According to MACE-MPA-0+D3(BJ) (machine-learned potential), Ga6P3As2Sb in No. 8 ((010) in-plane biaxial strain of -1%) has an energy relative to the unstrained cell of 1.992 meV/atom and a mean in-plane stress, positive in tension of -1.440 GPa. According to PET-OMat-S+D3(BJ) (machine-learned potential), WMoS3Se in No. 156 (-3.6% strain along the [0001] axis, no transverse cell relaxation) has an energy relative to the unstrained cell of 5.195 meV/atom and a uniaxial stress, positive in tension of -2.804 GPa. According to PBE+D3(BJ), Mg3SbBi in No. 156 ((0001) in-plane biaxial strain of +1.6%) has an energy relative to the unstrained cell of 3.860 meV/atom and a mean in-plane stress, positive in tension of 1.411 GPa. According to PET-OMat-S+D3(BJ) (machine-learned potential), In2GaSb3 in No. 9 ((010) in-plane biaxial strain of -0.5%) has an energy relative to the unstrained cell of 0.434 meV/atom and a mean in-plane stress, positive in tension of -0.422 GPa. At the SevenNet-0 (machine-learned potential) level, MgZnNF in P-6m2 (-2% biaxial strain in the (0001) plane) shows an energy relative to the unstrained cell of 7.849 meV/atom and a mean in-plane stress, positive in tension of -5.255 GPa. According to DFT-PBE, ZnTlGaO4 in No. 160 (+2% strain along the [11-20] axis, no transverse cell relaxation) has an energy relative to the unstrained cell of 2.990 meV/atom and a uniaxial stress, positive in tension of 3.674 GPa. At the DFT-r2SCAN level, SiO2 (silica) in No. 181 ((0001) in-plane biaxial strain of -0.8%) shows an energy relative to the unstrained cell of 0.839 meV/atom and a mean in-plane stress, positive in tension of -1.222 GPa. According to GFN1-xTB (tight binding), hexagonal-diamond germanium ((0001) in-plane biaxial strain of +2.4%) has an energy relative to the unstrained cell of 11.74 meV/atom and a mean in-plane stress, positive in tension of 2.999 GPa. According to MACE-MPA-0 (machine-learned potential), ordered WGe0.6Si1.4 in No. 42 (+2.25% (001) biaxial strain, out-of-plane dimension fixed) has an energy relative to the unstrained cell of 26.16 meV/atom and a mean in-plane stress, positive in tension of 12.44 GPa. According to MACE-MPA-0+D3(BJ) (machine-learned potential), Pb3ZrTi2O9 in No. 6 ((001) in-plane biaxial strain of +3.6%) has an energy relative to the unstrained cell of 19.15 meV/atom and a mean in-plane stress, positive in tension of 5.886 GPa. At the PET-OMat-S+D3(BJ) (machine-learned potential) level, SnGeSiN4 in No. 8 ((001) in-plane biaxial strain of -0.5%) shows an energy relative to the unstrained cell of 0.875 meV/atom and a mean in-plane stress, positive in tension of -2.716 GPa. At the PET-OMat-S+D3(BJ) (machine-learned potential) level, Ta2NbAsO10 in No. 38 ((001) in-plane biaxial strain of +3%) shows an energy relative to the unstrained cell of 14.85 meV/atom and a mean in-plane stress, positive in tension of 4.793 GPa. At the DFT (LDA) level, ordered W0.5Mo0.5Si2 in No. 3 ((001) in-plane biaxial strain of -3%) (remark: doubtful: it includes the strain energy of another functional's geometry) shows an energy relative to the unstrained cell of 25.60 meV/atom. According to SevenNet-l3i5 (machine-learned potential), Ag9InSnSb in P4mm (+0.8% uniaxial strain along [110]) has an energy relative to the unstrained cell of 0.110 meV/atom and a uniaxial stress, positive in tension of 0.222 GPa. According to DFT-PBE, LaSbTe in No. 129 ((110) in-plane biaxial strain of +0.8%) has an energy relative to the unstrained cell of 1.582 meV/atom and a mean in-plane stress, positive in tension of 0.985 GPa. At the CHGNet 0.3.0 (machine-learned potential) level, AlBN2 in No. 156 (-1.2% [0001] uniaxial strain) shows an energy relative to the unstrained cell of 1.406 meV/atom and a uniaxial stress, positive in tension of -4.747 GPa.